Ga vacancy near the SiO<sub>2</sub>/GaN(1-100) interface, 3.4 Å into the GaN from interface 2, at a site bonded to 4 N by DFT-HSE06 (remark: one site in one model; this method missed its lab check) → isotropic hyperfine coupling constant A<sub>iso</sub> of the 14N nucleus with the most spin density, charge state 0 12.7 MHz
an N dangling bond (backed by two Si and one Ga) with added F near the interface of Si3N4 on the polar faces of GaN, 1.3 Å into the amorphous Si3N4 from interface 1, the Ga face, (0001), of GaN against Si3N4 by DFT-HSE06 (remark: one site in one model; the passivant doesn't stay bonded at the defect; the defect moves or rebonds away from this site; this method missed its lab check) → isotropic hyperfine coupling constant A<sub>iso</sub> of the 14N nucleus with the most spin density, charge state -1 18.4 MHz
defect complex of an oxygen vacancy and an added nitrogen atom near the a-SiO<sub>2</sub>/a-InGaZnO<sub>4</sub> heterointerface, 2.2 Å into the amorphous InGaZnO4 from interface 2 by DFT-HSE06 (remark: one site in one model; this method missed its lab check) → isotropic hyperfine coupling constant A<sub>iso</sub> of the 14N nucleus with the most spin density, charge state 0 37.6 MHz